* α-cristobalite SiO2(101) with 4.9 single silanols per nm², C atom (in C2H7AlN; bonded to 2 H, C and Al) of the adsorbed product of the step O-AlEt2* + NH3 → O-AlEt(NH2)* + C2H6 (earlier: AlEt3 monomer binds at O-H and loses Et as C2H6), coverage 0.61 per nm²: HSE06 ΔSCF on r2SCAN+rVV10 geometries (remark: its lab check passed, but had no case like this; the product may have lower forms) C 1s core ionization energy (relative to the vacuum level of the surface with no adsorbate, calibrated using one experimental peak) 289.04 eV
* corundum (aluminum oxide), Co_Al: r2SCAN with HSE06 band edges (remark: a further charge may be stable; the carriers may be the host's own; a charge may not be stable; this method missed its lab check) highest stable charge q 2 e
* FSG dielectric (SiOF) with [F] = 7 at.% (Si36F8O68), reaction Si-O + NH3 → Si-NH2 + H-O of one molecule with one Si-O bond, for cleavage of one 1.63 Å bond chosen for its low transition- and final-state energies, with attack on Si bound to 4 O and the leaving O bridging 2 Si at 123°: rev-vdW-DF2 on r2SCAN+rVV10 geometries (remark: the same calculation in r2SCAN+rVV10 missed its lab check on reaction energies; the glass is a bond-switching model) energy change on reaction, starting from the free gas and the gas-free glass (negative when favoured) -0.09 eV
* zirconium mononitride [No. 225], dissolved Al, chemical-potential range limited by precipitation of the pure elements or by vacancies forming spontaneously, without other compounds as competing phases: RPBE on r2SCAN geometries (remark: the same calculation in r2SCAN missed its lab check) equilibrium activation energy for diffusion by the Zr vacancy mechanism, relative to its most stable site (Zr-rich limit) 5.39 eV, equilibrium activation energy Q for diffusion via N vacancies in the Zr-rich limit, measured from its lowest-energy site 4.90 eV, equilibrium activation energy Q for diffusion via Zr vacancies in the N-rich limit, measured from its lowest-energy site 3.42 eV, equilibrium activation energy for diffusion by the N vacancy mechanism, relative to its most stable site (N-rich limit) 10.81 eV
* α-PbO2-type TiO2 with 1 Ca for Ti and 2 Ta for Ti in 16 formula units, lowest arrangement found, stress-free, space group C2: HSE06 on r2SCAN+rVV10 geometries (remark: not checked against measurements; the α-PbO2-type cell's phonons weren't tested) computed band gap Eg 4.36 eV
* gas-phase reaction Si2Cl6 + NH3 → Si(SiCl3)Cl2(NH2) + HCl: PBE0-D3(BJ) (remark: not checked against measurements; the barrier from the reactants' complex may be much higher) single-step enthalpy barrier at 298 K from separated reactants 31.6 kJ/mol, ΔS^‡ of the elementary step at 298 K and 1 bar, vs. separated reactants -147 J/(mol K)
* gas-phase dissociative electron attachment e⁻ + Al(CH2SiMe3)Cl2 → AlCl2⁻ + CH2SiMe3: ωB97M-V//ωB97X-D3(BJ) (remark: not checked against measurements) thermochemical threshold Eth(0 K) 1.33 eV
* O2 adsorbed on Al/Rh-terminated RhAl(110): rev-vdW-DF2 (remark: some starts fell apart, so it may be short-lived) shortest adsorbate-to-substrate O–Al bond distance 1.98 Å, shortest adsorbate-to-substrate O–Rh bond distance 2.17 Å, O-O bond length of the adsorbed species 1.57 Å
* Hf5Sn4 [No. 193], at the r2SCAN equilibrium geometry: r2SCAN with spin–orbit coupling ballistic conductance per unit area across the (0001) plane 0.394 ×10¹⁵ S/m², ballistic conductance per unit area across the (10-10) plane 0.250 ×10¹⁵ S/m², ballistic conductance per unit area across the (11-20) plane 0.254 ×10¹⁵ S/m², ballistic conductance per unit area across the (10-11) plane 0.353 ×10¹⁵ S/m²
* Hf0.5Zr0.5O2:Be (Pca2₁, 6.25% cation-site substitution, 3.12% of O sites vacant for charge balance), stress-free, one Hf15Zr15Be2O62 SQS, most favourable unconstrained ferroelectric reversal path identified in a cell of 32 f.u.: r2SCAN+rVV10 (remark: the saddle is unconfirmed) volume per cation site at the transition state 33.31 Å³, computed band gap Eg (at the transition state) 3.90 eV
* tetragonal (P42/nmc) HfO2 with Gd on 6.25% of the cation sites and compensating vacancies on 1.56% of the O sites, stress-free, one quasi-random Hf30Gd2O63 cell: r2SCAN+rVV10 (remark: this method missed its lab check; the cell is held, and may deform if free; functionals disagree widely) average low-frequency dielectric constant at constant strain 74.1, smallest principal component of the clamped static dielectric tensor 20.7, middle principal static relative permittivity at fixed strain 70.4, largest principal static relative permittivity ε^S 131.2
* dimerized Ge(100) slab (2×1 reconstruction, one terminal H per dimer atom), band of the torsion of CH3 bonded to N (4 modes per cell) at the reacting site after the step Ge-H* + Hf(NEtMe)4 → Ge-Hf(NEtMe)3* + HNEtMe, cell area 1.3 nm²: DFT (PBEsol) (remark: not checked against measurements; the product may have lower forms) surface-normal component of the infrared intensity per cell 6.1 km/mol
* gas-phase dissociative ionization e⁻ + SiF(OEt) → Si(OEt) + F⁺ + 2 e⁻: B2GP-PLYP-D3(BJ)//ωB97X-D3(BJ) (remark: not checked against measurements) thermochemical threshold Eth(0 K) 23.82 eV
* initially unpassivated tungsten (110) surface with fluorine adsorbed to an areal density of 10.6 atoms/nm², removal of one surface atom as WF6(g), 0.85 nm² surface cell: rev-vdW-DF2//r2SCAN+rVV10 (remark: not checked against measurements; an upper bound) energy required for removal at the least strongly held site found, any ligands being taken from the surface 5.73 eV
* amorphous InGaZnO4 of low density (5.53 g/cm³), O atom (bonded to 2 In, 1 Ga and 1 Zn at 1.87 to 2.50 Å), defect-free, quenched sample 6: LAK on r2SCAN geometries (remark: such values missed their lab check; a learned potential made the glass) ¹⁷O quadrupolar coupling constant C_Q -2.70 MHz
* otherwise H-covered Si(001)-2×1, reaction Ge2H6(g) → GeH3* + GeH3* (dissociative adsorption; GeH3 goes to the Si atom and GeH3 to the C atom) at the two atoms of one dimer (bare Si and bare C), 2.36 nm² cell: transition-state theory on r2SCAN+rVV10 (remark: this method missed its lab check on barriers) log10(rate/s⁻¹) per free site from the gas at 1 Torr, 400 °C 0.1, log10(rate/s⁻¹) per free site from the gas at 1 Torr, 600 °C 0.5, log10(rate/s⁻¹) per free site from the gas at 1 Torr, 800 °C 0.8, log10(rate/s⁻¹) per free site from the gas at 1 Torr, 1000 °C 1.1, log10 of the rate constant in s⁻¹ from the adsorbed state at 400 °C 8.3, log10 of the rate constant in s⁻¹ from the adsorbed state at 600 °C 9.2
* isolated neutral V–Ba diatomic system, most stable electronic state found, E = 0 for the dissociated atoms: scalar-relativistic MP2 (remark: not checked against measurements) interaction potential at an internuclear distance of 0.4 Å 3847.3 eV, interaction potential at an internuclear distance of 0.45 Å 2782.6 eV, interaction potential at an internuclear distance of 0.5 Å 2014.2 eV, interaction potential at an internuclear distance of 0.6 Å 1091.2 eV, interaction potential at an internuclear distance of 0.7 Å 640.7 eV, interaction potential at an internuclear distance of 0.8 Å 402.4 eV
* bare anatase TiO2(101) slab, ordered monolayer of the thiol C11H24OS (R-SH → RS* + H*, R = 11-hydroxyundecyl, H* on a surface anion): BEEF-vdW on rev-vdW-DF2 geometries (remark: this kind of calculation missed its lab check; at one density or more, protons moved, so the layer isn't quite the equation's product) most favourable monolayer density in terms of energy per molecule (of 2.58, 3.45 and 5.17) 2.58 molecules/nm²
* bare Mo(110), MoCl5 adsorbed on a full inhibitor layer of butanethiol (bound by BuSH → C4H9S* + ½ H2; 5.9 per nm²), 1.54 nm² cell: optB88-vdW//r2SCAN+rVV10 (remark: not checked against measurements; it binds more strongly between the inhibitors; the adsorbed precursor is ionized, so this holds only at about one per cell) non-dissociative adsorption energy (negative if bound) -1.53 eV
* otherwise H-covered Si(001)-2×1, reaction GeH2* → Ge* + H2(g) (elimination from an adsorbed fragment; the group's H leaves with one of its own H atoms) bridging neighbouring atoms of two dimers in one row (Si and Si), 2.36 nm² cell: ωB97M-V//r2SCAN+rVV10 (remark: not checked against measurements) Ea 1.80 eV, reverse activation energy from the adsorbed products 1.02 eV
* β-Si3N4 (0001) with surface densities of 6.0 nm⁻² for NH2 and 6.0 nm⁻² for NH, C atom (in C6H18HfN3; bonded to 3 H and N; one of 6 alike) of the adsorbed product of the step N-H* + HfCp(NMe2)3 → N-Hf(NMe2)3* + CpH, at a coverage of 0.67/nm²: r2SCAN ΔSCF on r2SCAN+rVV10 geometries (remark: not checked against measurements; the product may have lower forms) BE(C 1s) − BE(C 1s of C bound to 3 H and one N in gas-phase HfCp(NMe2)3) -1.54 eV, initial-state contribution to the C 1s core-level shift relative to C bonded to 3 H and N in gas-phase HfCp(NMe2)3 -0.79 eV, C 1s binding energy shift due to final-state effects (reference: C attached to 3 H and one N in an isolated CpHf(NMe2)3 molecule) -0.75 eV
* Hf0.5Zr0.5O2:Ga (Pca2₁, 6.25% cation-site substitution, 1.56% of O sites vacant for charge balance), (001)-oriented film at 0% biaxial strain, single Hf15Zr15Ga2O63 special quasirandom structure, lowest unconstrained polarization-switching path found for 32 formula units: DFT-LDA (remark: not checked against measurements) switching barrier Eb 29.6 meV per formula unit
* an isolated pair of neutral Ti and Zn atoms, lowest electronic state found, head-on collision, by centre-of-mass energy: scalar-relativistic r2SCAN (remark: not checked against measurements) minimum internuclear distance at a collision energy of 300 eV 0.727 Å, minimum internuclear distance at a collision energy of 1000 eV 0.521 Å, minimum internuclear distance at a collision energy of 3000 eV 0.3592 Å
* isolated neutral Ag–Te diatomic system, most stable electronic state found, E = 0 for the dissociated atoms: scalar-relativistic r2SCAN (remark: not checked against measurements) interaction potential at an internuclear distance of 0.35 Å 9130.7 eV, interaction potential at an internuclear distance of 0.4 Å 6332.0 eV, interaction potential at an internuclear distance of 0.45 Å 4594.4 eV, interaction potential at an internuclear distance of 0.5 Å 3419.8 eV, interaction potential at an internuclear distance of 0.6 Å 1944.4 eV, interaction potential at an internuclear distance of 0.7 Å 1123.6 eV